Computed values

| formula | case | theory | zero-point correction to the reaction energy (from the separated reactants to the product) [eV] |
|---|---|---|---|
| Si(100)-(2×1) slab fully H-capped at the dimers, one H per dimer atom | etch step (*Si)2(*SiH)SiF + F2(g) → (*Si)2SiF2 + *SiHF (F2 breaking the Si-Si dimer bond), surface area of 1.18 nm² per cell | r2SCAN+rVV10 | 0.09 |